r2SCAN+rVV10 predicts that β-RuP4 (P-1) has a cohesive energy of 4.71 eV/atom.
DFT-LDA predicts that LiBH4 (Pnma) has a calculated bandgap energy of 6.3 eV.